Calculated properties

CoMgSi2 (Cmcm) by DFT-r2SCAN -> volume 13.6 Å³ per atom
P-4m2 AlGaAs2(112) [zincblende (110)] on I41/amd HfSiO4(101) by r²SCAN+rVV10 -> work of separation 0.811 J/m², shortest distance across 1.79 Å, interface dipole 1.77 eV
Im-3m Nb(110) on Ibam SiSe2(010) by r²SCAN+rVV10 (remark: this method failed a lab check: work of separation) -> work of separation 2.58 J/m²
Cmc21 K2S3(010) on C2/c BiVO4(010) by r²SCAN+rVV10 with HSE06 band edges -> valence offset (film less substrate) 1.57 eV, conduction offset (film less substrate) 0.797 eV
P63mc ZnO(0001)A on P-3m1 ZrS2(0001) by r²SCAN+rVV10 -> work of separation 1.18 J/m², shortest distance across 2.08 Å, interface dipole -1.43 eV
Pm-3m ScAl3(100) on Fm-3m HfN(100) by r²SCAN+rVV10 -> work of separation 1.95 J/m², shortest distance across 2.52 Å, contact potential 2.24 eV
Pnma Ca2Ge(100) on Pnnm OsSb2(110) by r²SCAN+rVV10 with HSE06 band edges -> valence offset (film less substrate) 0.606 eV, conduction offset (film less substrate) 0.415 eV
β-AlGaO3/β-Al1.25Ga0.75O3 heterojunction, (010) orientation, at the in-plane lattice constant of β-AlGaO3 by a dielectric-dependent hybrid + SOC (remark: this method failed a lab check: barrier for holes) -> hole barrier from the first layer into the second 0.0637 eV
Cu2CdGeS4(010) covered by Tm2O2S(0001) by r²SCAN+rVV10 -> work of separation 0.777 J/m², shortest distance across 2.05 Å, interface dipole -0.704 eV
CuGaO2(11-20) on top of MoSe2(0001) by r²SCAN+rVV10 with HSE06 band edges -> valence offset (film less substrate) 0.0322 eV, conduction offset (film less substrate) 1.07 eV
F-43m BeS(110) on Pnnm RuAs2(001), fit 3 by r²SCAN+rVV10 -> work of separation 0.778 J/m², shortest distance across 2.20 Å, interface dipole -0.0176 eV
rhombohedral Al2O3(01-12) covered by Ag4SiO4(110) by r²SCAN+rVV10 -> work of separation 1.34 J/m², shortest distance across 1.86 Å, interface dipole -1.37 eV